Simulation summary

According to harmonic transition-state theory on optB88-vdW//rev-vdW-DF2, the reaction CHC(O)CHC(C)O* → CC(O)CHC(C)O* + H* on Mo(111) (remark: the same calculation in rev-vdW-DF2 missed its lab check on barriers) has a log10 of the forward rate constant in s⁻¹ (200 °C) of 3.9, a log10 of the forward rate constant in s⁻¹ (300 °C) of 5.6, a log10 of the forward rate constant in s⁻¹ (400 °C) of 6.8 and a log10 of the backward rate constant in s⁻¹ (300 °C, per site at unit coverages) of 5.9. According to harmonic transition-state theory on rev-vdW-DF2, the reaction Ru(acac)2(CO)2* → Ru(acac)2(CO)* + CO* on Ru(0001) precovered with 1.9 acac per nm² (1.59 nm² cell, acac: acetylacetonate) (remark: this method missed its lab check on clean surfaces' barriers; the saddle has no imaginary mode on a rigid slab; may be too fast, as any rise to the separated fragments isn't counted) has a log10 of the forward rate constant in s⁻¹ (200 °C) of 6.1, a log10 of the forward rate constant in s⁻¹ (300 °C) of 7.2 and a log10 of the forward rate constant in s⁻¹ (400 °C) of 8.0.